Computed values

Task: estimate the DFT (r2SCAN) result for a defect pair of substitutional carbon and substitutional phosphorus in diamond-cubic Ge (Fd-3m, no. 227) (at the experimental lattice parameters, charge state -1).
Answer: Ge Bader charge averaged over 3 atoms located 2.6 Å from the center of the defect 0.46 e, Ge Bader charge averaged over 3 atoms located 3.3 Å from the center of the defect 0.16 e, Ge Bader charge averaged over 5 atoms located 3.9 Å from the center of the defect -0.01 e, Ge Bader charge averaged over 3 atoms located 4.8 Å from the center of the defect -0.01 e, Ge Bader charge averaged over 2 atoms located 4.9 Å from the center of the defect -0.01 e and Ge Bader charge averaged over 3 atoms located 5.5 Å from the center of the defect -0.01 e

Task: estimate the DFT (r2SCAN) result for a defect pair of a germanium substitutional on gallium and interstitial oxygen in monoclinic Ga2O3 (charge +1, on the Ga site with 6 O at 1.94 to 2.08 Å and the O site with 3 Ga at 1.84 to 1.94 Å, atom: Ge with 6 O at 1.85 to 1.98 Å, part of the defect).
Answer: ground-state Bader charge of Ge 2.51 e